crystal  symmetry  case  theory  distance from the Sn atom to its nearest neighbour, As (charge +1) [Å]  displacement of the Sn atom from the lattice site (charge +1) [Å]
Ga7AlAs8  F-43m  Sn on Al's site, an ordered alloy  hybrid DFT (HSE06)  2.58  0.02